Crystal & Space group & System & Method & Strain energy [meV atom⁻¹] & Axial stress under uniaxial loading (tensile positive) [GPa] \\
\hline
Ba$_{3}$SrNb$_{2}$O$_{9}$ & P-3m1, No. 164 & ε_[0001] = -1%, uniaxial & DFT-PBEsol & 0.409 & -0.698 \\
HfWTi$_{2}$O$_{8}$ & Imm2, No. 44 & ε_[010] = -0.8%, uniaxial & SevenNet-l3i5 (machine-learned potential) & 0.774 & -2.680 \\